DFT results

At the HISS level, interstitial H near the orthorhombic HfO$_2$(100)/amorphous SiO$_2$ interface (site 4.0 Å deep in the orthorhombic HfO$_2$ from interface 2, bound to 1 O (charge +1) or to 3 Hf (charge -2)) (remark: one site in one model; shallow levels aren't counted) shows an equilibrium defect charge state for E$_F$ at the orthorhombic HfO$_2$ VBM of 1 e and a lowest-energy charge state with the Fermi level at the conduction-band minimum of orthorhombic HfO$_2$ of -1 e. At the HSE06 ΔSCF level, a Zn atom (bonded to 1 H at 1.63 Å and 3 O at 1.97 to 2.03 Å; bonded to the added H; 5.9 Å into the amorphous InGaZnO4 from the interface) at an O vacancy with added 2 H (charge +2; 6.8 Å into the amorphous InGaZnO4 from the interface) in a stack of a-Al$_2$O$_3$-coated a-InGaZnO$_4$ (remark: atoms' shifts narrowly missed their lab check; one small model of the interface; includes a wider rearrangement of the stack; atoms move off their sites) shows a Zn 2p binding energy shift relative to the average inside the defect-free amorphous InGaZnO$_4$ of 0.78 eV. According to DD-r2SCAN, an O monovacancy neighboring a C-for-O substitution in monoclinic hafnium dioxide (P2$_1$/c) (O sites with 4 Hf ligands, mean bond length 2.20 Å, and 3 Hf ligands, mean bond length 2.08 Å, net spin moment 1 μB when the charge is +1 and 0 μB when it is 0) (remark: one charge is never the lowest (negative U); such values missed their lab check) has a full width at half maximum of the emission band at 0 K for electron capture at charge +1 of 0.50 eV. According to DFT-r2SCAN, a Ga atom (bonded to 4 O; 2.98 Å from the defect) at interstitial H (charge -1; as a hydroxyl; nearest metals Zn at 2.3 Å, Zn at 2.3 Å, Zn at 2.6 Å, Zn at 2.7 Å and In at 2.8 Å) in amorphous multicomponent oxide with In, Ga and Zn cations in a mole ratio of 1:3:6 (remark: not checked against measurements; a learned potential made the glass; metals trap two of the electrons, and in HSE06 such forms are almost never as stable as charge +1; without the cell's charged background, about 0.2 eV higher per unit of positive charge; with the core hole its sign may differ) has an initial-state Ga 1s binding energy relative to the average for gallium in the defect-free film of 0.11 eV and an initial-state contribution to the Ga 1s binding energy shift, referenced to the same atom with no defect present of 0.08 eV. At the HISS level, a near-interface O dangling bond back-bonded to two Hf for amorphous HfO$_2$ on monolayer MoS$_2$ (at a depth of 1.5 Å in amorphous HfO$_2$ from interface 2) (remark: one site in one model; a metastable level in HSE06; the same calculation in HSE06 missed its lab check) shows a trap energy above the valence band of 1L MoS$_2$, +1/0 transition of 0.62 eV and a trap energy above the valence band of 1L MoS$_2$, 0/-1 transition of 0.64 eV. According to r2SCAN on r2SCAN+rVV10 geometries, a surface Ti atom (bonded to H and 8 Si, and to C of the adsorbate; level with the adsorbate-free surface's top heavy atom; one of 2 alike) beside intact adsorbed Ta(NMe2)5 on pristine C54 TiSi$_2$(001) (adsorbed at an areal density of 0.64/nm²) (remark: the thin slab distorts; the surface is metastable, as it has a lower form; at best metastable, as a reacted form is lower) has an initial-state Bader charge of Ti (no core hole) of 1.24 e and a Bader charge on Ti in the core-hole state, including the charge of the hole of 0.84 e. According to DFT-HSE06, the Ta interstitial in alpha-aluminium oxide (R$\bar{3}$c) (charge-state-specific ground-state geometry) (remark: the same atoms are lower as another defect; a doubtful state; not checked against measurements) has a trace of the relaxation volume tensor for q = +4, E$_F$ at the VBM of 25.6 Å³ and a relaxation volume at charge +4, Fermi level at the bottom of the conduction band of 58.4 Å³. According to PBEsol ΔSCF on r2SCAN+rVV10 geometries, a C atom (in a molecule with no bond to the surface; bonded to 2 H and 2 C) of intact adsorbed Si(nPr)(OMe)3 on α-cristobalite SiO2(101) with 2.4 OSiMe3 and 2.4 OH per nm² (coverage 0.61 per nm²) (remark: its lab check passed, but had no case like this; one of several forms of this termination) has an E$_B$(C 1s) (adsorbate-free surface E$_{vac}$ = 0, calibrated to one experimental line) of 290.23 eV.